First-principles data

When amorphous indium gallium zinc oxide (In:Ga:Zn = 2:2:1 in atomic ratio) with interstitial hydrogen (independent structural model 3 with 168 atoms) is calculated with r2SCAN + transition-state theory (remark: a learned potential made the glass; the activation energy is too high, to judge by measurements), the log10 D (cm²/s) at 100 °C, EF at the CBM, with trapping in charge state -1 is -18.1 and the log10 D (cm²/s) at 200 °C, EF at the CBM, with trapping in charge state -1 is -14.6. When the reaction AsH3(g) → AsH2* + H* (dissociative adsorption; AsH2 goes to the Ga atom and H to the As atom) at two bonded surface atoms (bare Ga and bare As) on clean GaAs(110) with its in-plane lattice constants changed by −3.0% (cell cross-section 1.27 nm² parallel to the surface) is calculated with transition-state theory on rev-vdW-DF2//r2SCAN+rVV10 (remark: r2SCAN+rVV10 missed its lab check on barriers), the log10 of the number of barrier crossings per second per free site from the gas at 1 Torr, 400 °C is -1.9, the log10 of the number of barrier crossings per second per free site from the gas at 1 Torr, 550 °C is -1.0, the log10 of the number of barrier crossings per second per free site from the gas at 1 Torr, 700 °C is -0.4, the log10 of the rate constant in s⁻¹ from the adsorbed state at 400 °C is 5.3, the log10 of the rate constant in s⁻¹ from the adsorbed state at 550 °C is 6.6 and the log10 of the rate constant in s⁻¹ from the adsorbed state at 700 °C is 7.6. We ran DFT-PBEsol on Co (Fm-3m, #225) (under uniaxial tension along [111], all other stress components relaxed) (remark: past the first instability in PBEsol) and found that its dilatation at 12.5% applied strain in tension is 8.4 %, its dilatation at 15% applied strain in tension is 10.2 %, its dilatation at 17.5% applied strain in tension is 12.0 %, its dilatation at 20% applied strain in tension is 13.9 %, its dilatation at 22.5% applied strain in tension is 15.8 % and its dilatation at 25% applied strain in tension is 17.7 %. When the reaction Hf(MeCp)* → Hf(cyclo[C(CH2)CHCHCHCH])* + H* on Si-terminated HfSi(210) (axes b < c < a) is calculated with r2SCAN+rVV10//rev-vdW-DF2 (remark: this method puts whole depositions too far uphill), the ΔrE for separately adsorbed species is -0.01 eV. When an O atom (bonded to 3 In and 1 Zn; 3.13 Å from the defect) at an O vacancy with one H 4.1 Å away (charge -1; as H on metal; the missing O was bonded to 2 In and 2 Zn; the metals nearest to the vacant site are Zn at 1.6 Å, In at 1.8 Å, In at 2.5 Å, In at 3.1 Å and Zn at 3.3 Å) in amorphous indium zinc oxide with an atomic In:Zn ratio of 1:1 is calculated with DFT (r2SCAN) (remark: not checked against measurements; a learned potential made the glass; metals trap two of the electrons, and in HSE06 such forms are almost never as stable as charge +1; without the cell's charged background, about 0.2 eV higher per unit of positive charge; with the core hole its sign may differ), the ΔEB(O 1s, initial state) with respect to the pristine-film O average is 0.01 eV and the defect-induced initial-state shift in the O 1s binding energy of the same atom is 0.04 eV. When SiH3SiH2 on Ni-terminated δ-Ni2Si(100) (b < a < c setting) with 13.4 Si nm⁻² preadsorbed (1.05 nm² of surface per periodic cell) is calculated with rev-vdW-DF2 (remark: this method missed its lab check on clean surfaces; the surface itself rearranges; a bond is so stretched that an adsorbate may be little more than its pieces; the clean surface was searched harder than the layer), the change in adsorption energy relative to the clean surface (positive = weaker binding) is 1.69 eV. We ran r2SCAN + T-matrix and Boltzmann transport on Ru on Ga's site in zinc-blende GaP (F-43m) (charge +1, no free-carrier scattering, 1e20 defects/cm³) (remark: this method missed its lab check on dopants that give free carriers) and found that its LTC at 300 K with the defect modelled solely by its mass difference ΔM is 75.6 W m-1 K-1. When Ta-doped 2H-MoTe2 (P63/mmc) with 2% of Mo sites substituted (2.6×10²⁰ cm⁻³) (layered bulk, neutral dopants in a periodic supercell, undoped r2SCAN+rVV10 lattice parameters, without SOC) is calculated with LAK on r2SCAN+rVV10 geometries (remark: not checked against measurements), the number of valence-band holes per acceptor is 1. We ran LDA on r2SCAN+rVV10 geometries on a TaN(111)(Ta-terminated)/HfO2(001)/TaN(111)(Ta-terminated) supercell in short circuit, with HfO2 in the monoclinic P21/c phase (8 cation planes thick, clamped to the polar phase's lattice, twofold axis a along the polar phase's long axis, rock-salt TaN strained to fit the film, abrupt single-domain model) (remark: not checked against measurements; an electrode reconstructed in the reference capacitor) and found that its excess energy over the otherwise identical capacitor with a polar film is -21 meV per formula unit and its interface and electrostatic-field part of the energy difference from the polar capacitor is 0.24 J/m². When an O-vacancy complex with 2 N in place of 2 neighboring O, near the interface between amorphous ZrO2 and the amorphous Al2O3 beneath it (d_int = 0.1 Å (in a-Al2O3, from interface #1)) is calculated with hybrid DFT (HSE06) (remark: one site in one model; involves a charge at which two N have bonded as N2 or its anion; a nearby site is lower; a lower state of another sort isn't counted; the defect moves or rebonds away from this site; includes a wider rearrangement of the stack; this method missed its lab check), the Fermi level above the amorphous ZrO2 VBM at which charge states +2 and 0 have equal formation energy is 3.09 eV. We ran rev-vdW-DF2 on the Al(CH3)3* + RuCl2(CO)3* → Al(CH3)3Cl* + RuCl(CO)3* step on the (110) surface of RuAl with mixed Al/Ru termination (remark: this method puts whole depositions too far uphill) and found that its ΔrE for separately adsorbed species is 0.16 eV. When aqueous-phase scission of the silicon–oxygen bond in SiF3-OSiH3 (a molecular model for SiO2) by the OH⁻ ion (6 additional explicit H₂O, etchant at 1 mol L⁻¹, associative reaction path) is calculated with PBE0-D3(BJ)/SMD//B3LYP-D4 (remark: this method missed its lab check), the Gibbs free energy of association of the separated reactants into the reactant complex at 25 °C is 31.7 kJ/mol, the ΔG for forming the first intermediate, an adduct, from the separate reactants at 25 °C is -70.8 kJ/mol, the free energy of the second transition state (formation of the Si–O bond) relative to the isolated reactants at 25 °C is -36.3 kJ/mol, the ΔG of the second intermediate vs. separated reactants (adduct, 25 °C) is -42.0 kJ/mol, the relative Gibbs energy of intermediate 3 (adduct, 25 °C, separated reactants = 0) is -18.8 kJ/mol and the Gibbs free energy change from the separated reactants to the fourth intermediate (an adduct) at 25 °C is -25.8 kJ/mol. We ran PBEsol on HSE06 geometries on Ga on Ti's site next to a vacancy of O in rutile TiO2 (P42/mnm) (charge 0, spin 1/2, about C1 symmetry, nucleus: Ga with 5 O at 1.83 to 1.95 Å, part of the defect, 7.3 Å from the atom with the most spin) (remark: the defect's images may have set the spin's place; the isotropic part lacks core polarization) and found that its A_iso(⁶⁹Ga) is 1.52 MHz and its Ga-69 dipolar hyperfine constant A_dip (A∥ = A_iso + 2A_dip) is -0.09 MHz. When the reactant-side complex along the gas-phase abstraction path from Nb(CH3)3Cl2 + OH to Nb(CH2)(CH3)2Cl2 + H2O (multiplicity: doublet) is calculated with PW6B95-D3(BJ)//ωB97X-D3(BJ) (remark: not checked against measurements), the enthalpy change from the free reactants at 298 K is -63.5 kJ/mol. We ran DFT-PBEsol on the band of the in-plane vibration of H bonded to three Mo (the lower in wavenumber of 2 such; one mode per cell) at the reacting site before the step OMe* + H* → MeOH (earlier: MeOH dissociates at a bond to H) on clean Mo(110) (cell covering 1.1 square nanometres) (remark: not checked against measurements) and found that its infrared band strength per cell for out-of-plane polarisation is 0.0 km/mol. When V_O + 2 F near the m-HfO2(001)/a-SiO2 interface (at a depth of 0.7 Å in monoclinic HfO2 from interface 1) is calculated with TASK (remark: one site in one model; a metastable level in HSE06; the same calculation in HSE06 missed its lab check), the thermodynamic transition level ε(+1/0) referenced to the valence band maximum of monoclinic HfO2 is 0.23 eV. When an In atom (bonded to 5 O; to 6 O without the defect; 3.90 Å from the defect) at interstitial H (charge -1; as a hydroxyl; nearest metals In at 2.5 Å, In at 2.7 Å, In at 2.8 Å, Ga at 2.8 Å and Ga at 2.9 Å) in amorphous indium gallium zinc oxide with an atomic ratio of In:Ga:Zn = 10:1:1 is calculated with HSE06 on r2SCAN geometries (remark: such values missed their lab check, which had only other elements; a learned potential made the glass; it may ionize in a larger cell; metals trap two of the electrons, and in HSE06 such forms are almost never as stable as charge +1), the ¹¹⁵In quadrupolar coupling constant C_Q is -325 MHz. We ran DFT (r2SCAN) on F on S's site next to interstitial H in 2H-MoS2 (P63/mmc) (2H polytype, at the measured lattice, charge -1, Cs symmetry, local vibrational mode: the 2nd highest of 4) and found that its harmonic wavenumber ν̃ is 1119 cm⁻¹ and its harmonic wavenumber with deuterium substituted for the hydrogen atom of the defect is 800 cm⁻¹. We ran r2SCAN+rVV10 on zinc blende AlN with Mg on 25% of the cation sites and V on 12.5% of the cation sites (stress-free, one quasi-random Al30Mg12V6N48 cell) and found that its effective coordination number (ECN) of Al is 3.8, its mean Al bond length is 1.889 Å, its effective coordination number (ECN) of V is 3.8, its mean V bond length is 1.813 Å, its effective coordination number (ECN) of Mg is 3.9 and its mean Mg bond length is 2.051 Å. We ran RPBE + transition-state theory with a kT/h prefactor on a Ge dangling bond with three Ge back-bonds in the near-interface region of Ge(001) covered by GeO2 (0.9 Å into the Ge from interface 1, total charge 0, reaction: Ge-Cl + H2O → Ge-OH + HCl) (remark: one path at one site in one model; not checked against measurements) and found that its log10 kf (kf in s⁻¹, ZPE-corrected) at 125 °C is 4.0 and its log10 kf (kf in s⁻¹, ZPE-corrected) at 400 °C is 7.9. When B on the N site in c-BN (total spin moment of 0 μB in the +2 charge state and 1 μB in the +1 charge state) is calculated with HISS (remark: the spin is unsure; this method missed its lab check), the (2+/1+) level relative to the valence band maximum is 0.64 eV and the (2+/1+) level's depth below the conduction band minimum is 6.01 eV. When zinc blende AlN co-doped with 8.33% Sr and 8.33% Ti on the cation sites (fully relaxed, single Al40Sr4Ti4N48 SQS) is calculated with DFT-PBEsol (remark: not checked against measurements), the energy relative to the wurtzite phase is 44.1 meV per formula unit. When detachment of acac from SiH2 in SiH2OC(CH3)(CHC(CH3)(O))* on Rh(100), with both fragments remaining adsorbed (acac: acetylacetonate) is calculated with rev-vdW-DF2 (remark: the saddle is mainly another motion than the bond's breaking; a reactant or product has no intact minimum; further bonds break past the saddle), the O–Si distance in the transition state, breaking bond is 1.79 Å, the rigid-slab imaginary frequency at the first-order saddle point, given as a positive number is 117 cm⁻¹, the net QTAIM charge on the adsorbate in the transition state is -0.15 e and the ZPE difference between transition state and initial state is -0.04 eV. When a Ga atom (bonded to 5 O at 1.88 to 2.15 Å) in amorphous indium gallium zinc oxide with an atomic ratio of In:Ga:Zn = 1:4:1 (sample 7, generated by quenching, no defect introduced) is calculated with HSE06 on r2SCAN geometries (remark: such values missed their lab check; a learned potential made the glass; the sign means little, as η is near 1), the ⁷¹Ga C_Q is -19.7 MHz.